Formula & System & Theory & Remark & Quadrupole coupling C_Q of ¹⁷O [MHz] & Field-gradient asymmetry η \\
\hline
amorphous InGaZnO4 (cooled at 3 K/ps) & O atom (bonded to 1 In, 2 Ga and 1 Zn; 3.76 Å from the defect) at an O vacancy holding one H (charge -1; as H on metal; the missing O was bonded to 3 Ga; nearest metals Ga at 1.9 Å, Ga at 2.4 Å, Ga at 2.5 Å, Ga at 2.7 Å and Zn at 3.4 Å) & r2SCAN & such values missed their lab check; a learned potential made the glass; it may ionize in a larger cell; metals trap two of the electrons, and in HSE06 such forms are almost never as stable as charge +1 & -2.95 & 0.53 \\